defect chalcopyrite ZnGa₂Te₄ (I-4); PET-OMAD-S (machine-learned potential); enthalpy of formation: -0.3 eV per atom
KNaHOCl (Pm); r2SCAN meta-GGA; enthalpy of formation: -1.7 eV per atom
WAl₅ (R-3c); PET-OMAD-S (machine-learned potential); enthalpy of formation: -0.1 eV per atom
CuAgSn₂N₂O₂ (Pm); GGA-PBEsol; enthalpy of formation: -0.3 eV per atom
Ga4Sn2TeS (I-4); DFT-LDA (remark: doubtful: it includes the strain energy of another functional's geometry); enthalpy of formation: -0.2 eV per atom
Hf₅Mg (P4/mmm); HSE06 hybrid DFT; enthalpy of formation: 0.1 eV per atom
TaSiP (P4/nmm); RPA@r2SCAN; enthalpy of formation: -0.6 eV per atom
BaMg3O4 (Pm-3m); GGA-PBEsol; enthalpy of formation: -2.1 eV per atom
VMoSSe₃ (P3m1); r2SCAN+rVV10; enthalpy of formation: -0.9 eV per atom
ordered In₀.₂₅Al₀.₇₅As₀.₇₅P₀.₂₅ (P3m1); BEEF-vdW; enthalpy of formation: -0.4 eV per atom
ordered SnS₀.₅Se₁.₅ (C2/m); rVV10; enthalpy of formation: -0.3 eV per atom
Ba₄SnP (P4/mmm); r2SCAN meta-GGA; enthalpy of formation: -0.9 eV per atom
Ba2HgO3 (R-3m); WC; enthalpy of formation: -2.0 eV per atom
Rb₂KNa₃F₆ (C2); PET-MAD-S 1.6 (machine-learned potential); enthalpy of formation: -2.9 eV per atom
HfV5C3N3 (P3m1); MACE-MPA-0 (machine-learned potential); enthalpy of formation: -0.7 eV per atom
ordered AlAs₀.₅Sb₀.₅ (R3m); PET-OMAD-S (machine-learned potential); enthalpy of formation: -0.2 eV per atom
Hf₂MoN (Immm); HSE06 hybrid DFT (remark: doubtful: it includes the strain energy of another functional's geometry); enthalpy of formation: -0.6 eV per atom
Rb₂TaSCl₅ (I4mm); PET-OMAD-S (machine-learned potential); enthalpy of formation: -1.6 eV per atom
Cs₂GeClBr₅ (I4mm); r2SCAN meta-GGA; enthalpy of formation: -1.5 eV per atom
ordered Sr₂Mg₀.₅Cd₀.₅PAs (Pm); DFT-LDA; enthalpy of formation: -1.0 eV per atom
CsCl-type RuSi (Pm-3m); HSE06 hybrid DFT (remark: doubtful: it includes the strain energy of another functional's geometry); enthalpy of formation: -0.8 eV per atom; vs experiment: RuSi (phase not stated): formation enthalpy -84.5 kJ/mol (298 K)
KO₃ (P2₁); HSE06 hybrid DFT; enthalpy of formation: -0.4 eV per atom; vs experiment: KO3 (I4/mcm): formation enthalpy -260.2 kJ/mol (298 K)
Hf₂Ta₃Pt (R-3m); r2SCAN meta-GGA; enthalpy of formation: -0.4 eV per atom
BaLu₂Se₄ (Fd-3m); HSE06 hybrid DFT; enthalpy of formation: -2.1 eV per atom
InSnSb₂ (Cmmm); mBEEF; enthalpy of formation: 0.0 eV per atom
Sn₂SiGe₃ (Imm2); HSE06 hybrid DFT; enthalpy of formation: 0.1 eV per atom
BaAg₂SeTe (P3m1); DFT-LDA (remark: doubtful: it includes the strain energy of another functional's geometry); enthalpy of formation: -0.7 eV per atom
ordered SrSi₀.₅Ge₀.₅O₃ (P2₁); MS0 (remark: doubtful: it includes the strain energy of another functional's geometry); enthalpy of formation: -2.8 eV per atom
GaAl3N3P (Amm2); DFT-LDA; enthalpy of formation: -1.0 eV per atom
KTlPb₂Cl₆ (R3); HSE06 hybrid DFT; enthalpy of formation: -1.4 eV per atom
ordered AuIn₀.₇₅Ga₀.₂₅O₂ (P-3m1); GGA-PBEsol; enthalpy of formation: -1.0 eV per atom
Cr₃ReFe₂Al₂ (Fmmm); GGA-PBEsol; enthalpy of formation: -0.1 eV per atom